| Formula | Symmetry | Case | Theory | Result |
|---|---|---|---|---|
| Sr2CaO3 | P-3m1 | N substituting for O (next to 3 Ca and 3 Sr), under -2.4% of biaxial strain in the (0001) plane ({111} on the underlying cubic axes), 8.33% N | DFT (PBE) | cell spin magnetic moment 0.999 Bohr magnetons |
| ordered MoAs₀.₅P₀.₅(100) | No. 31 | 9.9 Å film | MACE-MPA-0 (machine-learned potential) | surface energy 1.8 J/m2 |
| MoSeTe | No. 8 | ultrathin sheet, 2 layers | r2SCAN+rVV10 | average distance from each atom to its closest neighbor 2.598 Å; height difference Δz between the highest and lowest atoms 10.63 Å; average interlayer spacing 7.066 Å |
| VAu4 | I4/m | (110) surface, 4.6 Å film | DFT (PBEsol) | workfunction 5.0 eV |